At the HISS level, interstitial H near the GeO2/Ge(110) interface (1.8 Å into the amorphous GeO2 from interface 2, bonded to 1 O at charge +1, bonded to 1 O at charge -1) (remark: one site in one model; a metastable level in HSE06; the H stays a proton, with its electrons on the stack's own atoms; the same calculation in HSE06 missed its lab check) shows a thermodynamic charge-state transition energy (0/-1) from the top of the germanium valence band of 0.77 eV.
According to DFT-HSE06, an O vacancy decorated with 2 H atoms in the interfacial region of HfO2 on Ge(001) (0.4 Å into the amorphous HfO2 from interface 1, the upper (001) face of Ge against HfO2) (remark: one site in one model; one charge is only metastable; the passivant doesn't stay bonded at the defect; an unsure charge correction; this method missed its lab check) has a thermodynamic charge-state transition energy (+3/+2) from the top of the germanium valence band of -0.30 eV.
At the DFT-r2SCAN level, interstitial O near the Al2O3/Ge(001) interface (1.5 Å into the Ge from interface 2, the lower (001) face of Ge against Al2O3, bonded to 2 Ge at charge 0, bonded to 1 Al + 2 Ge at charge -2) (remark: one site in one model; one charge is only metastable; not converged with the cell's size; the same calculation in HSE06 missed its lab check) shows a thermodynamic charge-state transition energy (0/-1) from the top of the germanium valence band of 0.94 eV, a thermodynamic charge-state transition energy (0/-2) from the top of the germanium valence band of 0.65 eV and a thermodynamic charge-state transition energy (-1/-2) from the top of the germanium valence band of 0.36 eV.